transition-state theory on optB88-vdW//r²SCAN+rVV10 (no better than guessing on published processes) run on amorphous WO3 with 4.1 OH per nm² (a model of tungsten's native oxide) versus amorphous HfO2 with 6.7 OH per nm², initial uptake of tetrakis(dimethylamido)hafnium after the inhibitor trimethoxy(propyl)silane (100 Pa; a full layer wherever it stays), precursor at 10 Pa (remark: r2SCAN+rVV10 missed its lab check on sticking probabilities; first steps on ideal surfaces, not a film's selectivity; one patch of a glass that a learned potential made; the limits are for a further step that takes 1 s or no time; this approach missed its lab check on selectivity; uptake on oxidised W is rough) finished: lower limit of log10 of the uptake rate on oxidized W over that on HfO2 at 150 °C = -1.0, upper limit of the common logarithm of the ratio of the uptake rate on oxidized tungsten to that on HfO2 at 150 °C = 9.3
vdW-DF2 run on Hf(OtBu)4 adsorbed on Ru(0001), with a quarter layer of O in hcp hollows (2×2), not dissociated, surface concentration 0.57E14 cm-2 (remark: a bond of the surface opens) finished: shortest Hf-O bond length between adsorbate and surface = 2.18 Å
GGA-PBEsol run on fcc Co, substitutional Si atom (Si_Co) (remark: the same calculation in RPBE missed its lab check) finished: elastic dipole P, with P_ij = P δ_ij (positive for expansion of the host) = -1.0 eV
r²SCAN run on molybdenum silicide Mo3Si (Pm-3n), freestanding 0.67 nm (100) film, 5-layer slab, Mo/Si-terminated on both sides finished: N(E_F) = 0.748 states/(eV atom)
spin-polarized r²SCAN+rVV10 on geometries relaxed without spin run on tetragonal P4mm BaTiO3(001) slab between two Ir-terminated IrAl(001) contacts held at the same potential, 17-cation-layer film, BaO termination, CsCl-structured IrAl strained to the film lattice, abrupt monodomain model (remark: the same calculation in r2SCAN+rVV10 missed its lab check; the electrode is strained by up to 6.2%; carriers spilled into the film in r2SCAN+rVV10, so barriers and fields reflect a pinned band edge, not the interface; includes any change in the interface's bonding) finished: change in electron Schottky barrier height on polarization reversal (P away from minus toward the electrode) = -0.99 eV
r²SCAN+rVV10 run on (CH3)3SiCl adsorbed on the clean NiAl(110) surface, not dissociated, surface concentration 1.08E14 cm-2 finished: deformation energy of the substrate = 0.00 eV, deformation energy of the adsorbate = 0.01 eV, interaction energy of the deformed adsorbate and surface = -0.43 eV, nonlocal dispersion contribution to the adsorption energy = -0.30 eV
RPBE//rev-vdW-DF2 run on the reaction CH3CH2CHCH2* → CH3CHCHCH2* + H* on Ir(111) finished: energy barrier for the surface reaction from the adsorbed initial state = 0.69 eV, energy of the activated complex relative to the reactant in the gas phase = 0.34 eV
r²SCAN on r²SCAN+rVV10 geometries run on dimerized Si(100) (2×1) fully covered by OH/H pairs, one per dimer, with the OH groups in line along one side of the row, O atom (in C4H8O; bonded to C, and to Si of the surface) of reacted butanal (inserted into a surface Si-Si bond), at a coverage of 0.85/nm² (remark: other products may be lower) finished: ground-state Bader charge of O = -1.40 e, q_Bader(O) with the core hole (hole charge included) = -0.82 e, Bader electron gain ΔN of the adsorbate in response to core ionization (overestimates the transferred charge) = 0.30
CCSD(T)//ωB97X-D3(BJ) run on electron-induced dipolar dissociation of gaseous TiClBr into Cl⁻ and TiBr⁺ (remark: not checked against measurements) finished: thermochemical onset at 0 K = 8.61 eV
HSE06 on r²SCAN geometries run on a-InGaZnO4 at a low density of 5.53 g/cm³, O atom (bonded to 1 In, 1 Ga and 1 Zn; to 2 In, 1 Ga and 1 Zn without the defect; 3.38 Å from the defect) at an O vacancy holding one H (charge -1; as H on metal; the missing O was bonded to 3 In and 1 Ga; nearest metals Zn at 1.4 Å, In at 1.8 Å, In at 2.3 Å, Ga at 3.0 Å and Ga at 3.5 Å) (remark: such values missed their lab check; a learned potential made the glass; metals trap two of the electrons, and in HSE06 such forms are almost never as stable as charge +1; includes a lasting rearrangement of the glass; the sign means little, as η is near 1) finished: electric quadrupole coupling constant C_Q of the O-17 nucleus = 3.60 MHz
r²SCAN run on polar o-Hf0.5Zr0.5O2 with 25% of the cations replaced by Ce, fully relaxed, one Hf12Zr12Ce8O64 SQS, uniform switching through the tetragonal P4_2/nmc structure (remark: the same calculation in r2SCAN+rVV10 missed its lab check; real films switch at far lower fields) finished: intrinsic coercive field for forward switching, from the steepest slope of the energy path = 6.2 MV/cm, intrinsic coercive field from the maximum slope of the switching path, backward = 4.5 MV/cm
r²SCAN+rVV10 run on wurtzite Al0.67Sc0.33N with La on 8.33% of the cation sites, (0001) film at -2% biaxial strain, one quasi-random Al28Sc16La4N48 cell, uniform polarization reversal through the layered hexagonal structure finished: mean distance moved by the anions relative to the cations = 1.189 Å, average dynamical charge per anion along the switching path = -2.93 e
r²SCAN on HSE06 geometries run on zincite (ZnO), substitutional Ru on the Zn site (Ru_Zn), charge +1, spin 5/2, about C3v symmetry, nucleus: Ru with 4 O at 2.04 to 2.05 Å, part of the defect and with the most spin (remark: not checked against measurements) finished: C_Q(¹⁰¹Ru) = 15.1 MHz
GGA-PBEsol run on ordered Hf0.5Zr0.5O2 (Pc), Ga diffusing interstitially, an ordered alloy, path: the lowest for long-range travel along one line, charge +3 (remark: a rival form or path lies close; not checked against measurements) finished: volume of migration, defined as +∂E_m/∂p = -1.7 Å^3, ∂E_m/∂ε_biax in the (001) plane, tensile strain positive = 35 meV/%, strain coefficient of the migration energy under uniaxial tension along [100] = -5 meV/%
scalar-relativistic r²SCAN run on an isolated pair of neutral Fe and Bi atoms, lowest electronic state found, classical scattering by the repulsive part of the potential, by centre-of-mass energy (remark: not checked against measurements) finished: σ_m at 100 eV = 4.85 Å², σ_m at 300 eV = 3.06 Å², σ_m at 1000 eV = 1.69 Å², σ_m at 3000 eV = 0.927 Å²
HSE06 on r²SCAN geometries run on amorphous In-Zn oxide (In:Zn = 1:5), H atom (neighbours Zn at 1.61 Å (which has 3 O), Zn at 1.70 Å (3 O); nearest O at 2.33 and 2.42 Å) at interstitial H (charge -1; as H on metal; nearest metals Zn at 1.6 Å, Zn at 1.7 Å, Zn at 2.7 Å, Zn at 2.8 Å and In at 2.8 Å) (remark: such values missed their lab check, which had only other elements; a learned potential made the glass; usually not the lowest form at this charge) finished: ²H quadrupole coupling C_Q (eQV_zz/h) = 0.051 MHz, EFG asymmetry parameter η = 0.83
RPBE//r²SCAN+rVV10 run on bare Cr2O3(01-12) surface, reaction Cr(hfac)* + Hhfac(g) → Cr(hfac)2* + H* (on O) at a top Cr atom (originally bonded to 5 O), A = 1.32 nm² per surface cell (remark: not checked against measurements; a state may be metastable; crowded by its periodic images) finished: reaction energy of the ligand's uptake = -0.28 eV
ωB97X-D3(BJ) run on gaseous IMe⁺, doublet, cation of: 1,3-dimethylimidazol-2-ylidene finished: Hirshfeld spin population per CH group = 0.02, spin population from Hirshfeld analysis on the carbon atom carrying no hydrogen = 0.84
RPBE//rev-vdW-DF2 run on Hf(HN(CH3)2)(N(CH3)2)2CpN adsorbed on Hf/N-terminated HfN(100) (remark: the same calculation in rev-vdW-DF2 missed its lab check; the program warned about an electronic state) finished: formation energy w.r.t. Hf(s) + CH4(g) + NH3(g) + H2(g) = 10.90 eV
rev-vdW-DF2 run on surface reaction Mo(cyclo[CCHCHCHCHCH])_ads → Mo_ads + cyclo[CCHCHCHCHCH]_ads on Mo(110) (remark: this method missed its lab check) finished: energy barrier for the surface reaction from the adsorbed initial state = 0.58 eV
LAK on r²SCAN geometries run on Si3Ge:In (P-4m2, [In] = 7.5×10²⁰ cm⁻³, 2.08% of Si sites), ordered alloy, periodic array of neutral dopants, site beside 2 Si and 2 Ge, at the undoped r2SCAN lattice, site symmetry mm2, no spin-orbit coupling (remark: the same calculation in HSE06 missed its lab check; another form is close in energy, and other methods may prefer it; the mass is rough, as the band is strongly mixed) finished: optical (conductivity) effective mass of holes = 0.382 m_0, plasma energy E_p without background dielectric screening = 1.65 eV
r²SCAN+rVV10 run on isolated slab with 8 metal-atom layers built from bulk P42/nmc HfO2 in the (100) orientation, planes indexed in a 3.6 Å × 3.6 Å × 5.2 Å cell, peroxide-type O adatom coverage of 3 per 37 Å² cell on each face (remark: not checked against measurements; only metastable; rough) finished: E(triplet) − E(singlet) = 3.4 eV
a collision-limit estimate on CCSD(T)//PBE0-D3(BJ) run on gas-phase reaction SnMe3(iPr-amd) → SnMe3 + iPr-amd, iPr-amd: N,N'-diisopropylacetamidinato (remark: not checked against measurements) finished: log10 of the upper limit to the high-pressure-limit rate constant (s⁻¹) at 200 °C = -13.8, log10 of the upper limit to the high-pressure-limit rate constant (s⁻¹) at 300 °C = -7.8, log10 of the upper limit to the high-pressure-limit rate constant (s⁻¹) at 400 °C = -3.6
r²SCAN+rVV10 run on two-dimensional α-type In2Se3 monolayer, -2% equibiaxial strain, uniform 180° polarization switching, no cell relaxation (remark: not checked against measurements) finished: switching barrier = 21.20 meV per 5-atom cell
r²SCAN run on amorphous Ga2O3, O atom (bonded to 3 Ga; 3.70 Å from the defect) at an O vacancy (charge +2; the missing O was bonded to 3 Ga; nearest metals Ga at 2.2 Å, Ga at 2.4 Å, Ga at 2.7 Å, Ga at 3.4 Å and Ga at 3.5 Å) (remark: not checked against measurements; a learned potential made the glass; without the cell's charged background, about 0.2 eV higher per unit of positive charge; with the core hole its sign may differ) finished: initial-state O 1s core-level shift (CLS) from the mean O binding energy in the defect-free film = 0.62 eV, initial-state contribution to the O 1s binding energy shift, referenced to the same atom with no defect present = -0.02 eV
LAK on r²SCAN geometries run on amorphous multicomponent oxide with In, Ga and Zn cations in a mole ratio of 2:1:1, O atom (bonded to 1 In, 1 Ga and 1 Zn; 1.89 Å from the defect) at interstitial H (charge +1; as a hydroxyl; nearest metals Ga at 2.4 Å, In at 2.7 Å, In at 2.8 Å, Ga at 2.9 Å and Zn at 3.0 Å) (remark: such values missed their lab check; a learned potential made the glass) finished: electric quadrupole coupling constant C_Q of the O-17 nucleus = 2.80 MHz
ωB97M(2)//PBE0-D3(BJ) run on gas-phase reaction Ti(NHMe)(OMe)3 → TiH(OMe)3 + HN=CH2 (remark: not checked against measurements; the saddle lies below the separated products) finished: one-step activation enthalpy at 298 K = 185.4 kJ/mol
RPBE//r²SCAN+rVV10 run on low-cristobalite SiO2(101) carrying 4.9 single silanol (≡Si–OH) sites per nm², etch step (*O)2SiF2 + H2S(g) → (*O)SiF2(SH) + *OH (H2S breaking the Si-O back bond; once the site has reacted with 1 HF), 1.63 nm² slab model (remark: not checked against measurements) finished: initial-state adsorption energy E_ad (negative for binding) = -0.16 eV, reaction energy from separated reactants to product = 0.94 eV, ΔE_r for the best of the sites examined (separated reactants to product) = 0.49 eV
harmonic transition-state theory on optB88-vdW//rev-vdW-DF2 run on surface reaction CH2NH2_ads → CH2_ads + NH2_ads on C54 TiSi2(111), Si termination (remark: the same calculation in rev-vdW-DF2 missed its lab check on barriers) finished: log10(k_f/s⁻¹) at 200 °C = 1.7, log10(k_f/s⁻¹) at 300 °C = 3.7, log10(k_f/s⁻¹) at 400 °C = 5.2, log10(k_rev/s⁻¹) at 300 °C, per site at unit coverages = -1.7
a collision-limit estimate on PBE0-D3(BJ) run on gas-phase reaction TaCl4(NH2) → TaCl4 + NH2 (remark: not checked against measurements) finished: log10 of the upper limit to the high-pressure-limit rate constant (s⁻¹) at 200 °C = -19.4, log10 of the upper limit to the high-pressure-limit rate constant (s⁻¹) at 300 °C = -12.8, log10 of the upper limit to the high-pressure-limit rate constant (s⁻¹) at 400 °C = -8.2
harmonic transition-state theory on RPBE//rev-vdW-DF2 run on reaction RhCp(CO)2* → RhCp(CO)* + CO* on Rh(111) precovered with 5.1 O per nm², lateral cell area: 1.57 nm² (remark: the saddle has no imaginary mode on a rigid slab; may be too fast, as any rise to the separated fragments isn't counted) finished: log10(k_f/s⁻¹) at 200 °C = 12.2, log10(k_f/s⁻¹) at 300 °C = 12.3, log10(k_f/s⁻¹) at 400 °C = 12.4, log10 of the reactive sticking probability at 300 °C, assuming no blocking by the layer = -0.4
r²SCAN + T-matrix and Boltzmann transport run on 3C-SiC (F-43m), Mn on C's site, charge +1, 2 unpaired electrons, Mn relaxed off the site, like an interstitial beside a vacancy, no free-carrier scattering, 1e20 defects/cm³ (remark: this method missed its lab check on dopants that give free carriers; the defect's scattering is probably a little low; leaves out scattering by the defect's spin or reorientation; may not be converged in the phonon mesh) finished: lattice thermal conductivity κ_L at 300 K including only the force-constant perturbation of the defect = 245 W/m-K